Simulation summary

bixbyite O₃Y₂ was studied in HSEsol, where its calculated largest energy gap near the Fermi level equals 5.645 eV and its calculated E_LUMO − E_HOMO equals 5.645 eV. Experiment gives it a band gap of 5.6 eV (approximate).

MgO was studied in AM05, where its calculated largest energy gap near the Fermi level equals 4.786 eV and its calculated E_LUMO − E_HOMO equals 4.786 eV. As measured, it has a band gap of 7.8 eV (magnesia).